First-principles data

r²SCAN+rVV10 gives Sr4MnP4 (P42/nmc) an incompressibility of 51 GPa.
r²SCAN+rVV10 gives TcSe3O4 (Pm, No. 6) an average QTAIM atomic volume of Tc of 11.1 Å3, an average QTAIM atomic volume of Se of 25.8 Å3 and an average QTAIM atomic volume of O of 17.2 Å3.
DFT-r2SCAN predicts that UGaNaO5 (C2/c, No. 15) has an atomic volume of 15 Å³/atom.
DFT-r2SCAN predicts that NbMnAl (Imma) has a distance between nearest manganese atoms of 2.47 Å, a nearest-neighbour Mn–Al distance of 2.53 Å and a nearest-neighbour Nb–Al distance of 2.94 Å.
r²SCAN+rVV10 predicts that C15H9BrClN2O3Re (P-1, No. 2) has an atomic volume of 12 Å³/atom.
r²SCAN+rVV10 shifted to the HSE06 gap predicts that LiPtCl4 (C2/c) has a n∞ of 2.17, a clamped-ion dielectric permittivity ε(∞) of 4.73, an index of refraction at 589 nm of 3.32, a static electronic birefringence of 0.282, a birefringence at 589 nm of 2.545 and a lowest photon energy with direct absorption coefficient α_dir ≥ 1 μm⁻¹ of 2.07 eV.
DFT-r2SCAN predicts that In3Y2Si2 (C2/m, No. 12) has an EFG Vzz (Y) of 2.29 ×10²¹ V/m², an EFG asymmetry (Y) of 0.40, an EFG Vzz (Si) of 1.34 ×10²¹ V/m² and an EFG asymmetry (Si) of 0.91.
r²SCAN+U predicts that MnVF4 (P21/c) has an average QTAIM atomic volume of Mn of 10.1 Å3, an average QTAIM atomic volume of V of 10.6 Å3 and an average QTAIM atomic volume of F of 14.1 Å3.
r²SCAN+rVV10 gives AuLaSrSe2S (Cmcm, No. 63) an average Sr Bader charge of 1.54 e, an average La Bader charge of 1.83 e, an average Au Bader charge of -0.19 e, an average Se Bader charge of -1.06 e and an average S Bader charge of -1.07 e.
DFT-r2SCAN predicts that CsBr2F11 (I4/mcm) has an average QTAIM atomic volume of Cs of 36.6 Å3, an average QTAIM atomic volume of Br of 9.4 Å3 and an average QTAIM atomic volume of F of 16.3 Å3.
DFT-r2SCAN gives Hf3In2Cu2Se8 (C2/m, No. 12) a formation energy from the elements of -1.1 eV/atom.
DFT-r2SCAN gives Cd2OS (I-42d, No. 122) an electron effective mass of 0.12 m₀.
DFT-r2SCAN predicts that Na11K (P6/mmm, No. 191) has a C_abs/V of a small sphere in water (400–700 nm) of 184 μm²/μm³ and a C_abs/V of a small sphere in water (700–1350 nm) of 1.2 μm²/μm³.
DFT-r2SCAN predicts that FeNi3Pt12 (P4/mmm) has a Fe 3d PDOS at EF (states/eV/Fe atom) of 0.50, a Ni 3d PDOS at EF (states/eV/Ni atom) of 2.02 and a Pt 5d PDOS at EF (states/eV/Pt atom) of 1.00.
r²SCAN+rVV10 gives CsY5Te8 (C2/m) an atomic volume of 37 Å³/atom.
r²SCAN+rVV10 predicts that Rb4H3Cl (Cmmm) has a hole eff. mass (c direction) of 1.3 m₀, a hole effective mass along the a axis of 1.5 m₀ and a hole effective mass along the b axis of 1.5 m₀.
DFT-r2SCAN gives Zn6AuAg (P-6m2, No. 187) a free-carrier plasma frequency of 8.42 eV, an rms Fermi velocity ⟨v_F²⟩^(1/2) of 13.9 ×10⁵ m/s, a λ × ρ0 of 9.82 ×10⁻¹⁶ Ω m², a smallest intraband plasma frequency of 8.34 eV, a maximum plasma energy ħω_p of 8.59 eV and a ρλ product along the best axis of 9.35 ×10⁻¹⁶ Ω m².
DFT-r2SCAN gives BaFr6F8 (Fm-3m, No. 225) an electron effective mass of 0.46 m₀.
r²SCAN+rVV10 gives YLaTe2 (R3m, No. 160) an atomic volume of 31 Å³/atom.
r²SCAN+rVV10 gives Pb2Tl3SbS6 (C2/m, No. 12) an electron effective mass at 3° from the a axis of 0.29 m₀, an electron effective mass me* at 3° from the (001) normal of 0.57 m₀ and a conduction-band effective mass along b of 0.64 m₀.
r²SCAN+U gives TiPuF7 (P2_1, No. 4) an absolute local spin moment on Pu including SOC of 4.21 μ_B and a total ms (with SOC) of 4.85 μB per formula unit.
DFT-r2SCAN predicts that Ga2RuHf2 (P4/mbm, No. 127) has a mean Ru spin magnetic moment including the spin polarization it induces of 0.21 μ_B.
DFT-r2SCAN predicts that SnSc3N (Cmmm, No. 65) (remark: metallic, and in good metals electrons carry most of the heat) has a bulk/shear modulus ratio of 1.48, a longitudinal sound velocity of 6.36 km/s, a sound velocity vT (shear mode) of 3.79 km/s, an average speed of sound of 4.20 km/s, a T_Debye of 477 K and a minimum lattice thermal conductivity κ_min of 1.1 W m⁻¹ K⁻¹.
r²SCAN+rVV10 gives Nb2TaFeSe10 (Pm, No. 6) a m(Fe) of 2.73 μ_B and a m(Ta) of -0.23 μ_B.
DFT-HSE06 gives InBr2 (Pnna, No. 52) a calculated direct band gap of 2.80 eV and a calculated E_gap with SO coupling of 2.80 eV.
DFT-r2SCAN gives VCu3O6 (Cmc2_1, No. 36) a bulk/shear modulus ratio of 1.83, a longitudinal sound velocity of 4.81 km/s, a sound velocity vT (shear mode) of 2.70 km/s, an average speed of sound of 3.01 km/s, a T_Debye of 386 K and a minimum lattice thermal conductivity κ_min of 1.1 W m⁻¹ K⁻¹.
DFT-r2SCAN predicts that GaMnNbC (P-3m1, No. 164) has a formation energy from the elements of -0.4 eV/atom.
DFT-r2SCAN predicts that RuTiAs (P-62m, No. 189) has an occupation n_4p per As atom of 3.6 and an occupied As 4p band center relative to the Fermi level of -5.07 eV.
DFT-r2SCAN gives MoUB4 (Cmmm, No. 65) a DOS at EF with SOC of 0.49 per eV per atom.
DFT-r2SCAN gives Cu3BiSe4 (I-42m, No. 121) (remark: metallic, and in good metals electrons carry most of the heat) a Wiedemann–Franz estimate of κe at T = 300 K of 11 W m⁻¹ K⁻¹, a bulk/shear modulus ratio of 3.77, a longitudinal sound velocity of 3.69 km/s, a sound velocity vT (shear mode) of 1.63 km/s, an average speed of sound of 1.84 km/s, a T_Debye of 192 K and a minimum lattice thermal conductivity κ_min of 0.47 W m⁻¹ K⁻¹.
DFT-r2SCAN gives Cr3P2 (Pnma, No. 62) an atomic volume of 14 Å³/atom.
DFT-r2SCAN gives Pd3Pt3Ga2 (Pmmm) a shear modulus μ of 58.0 GPa, an elastic modulus (E) of 159 GPa, a Poisson's ratio of 0.37, a crystal density of 14.7 g/cm³, a bulk modulus of 207 GPa and a universal anisotropic index of 0.54.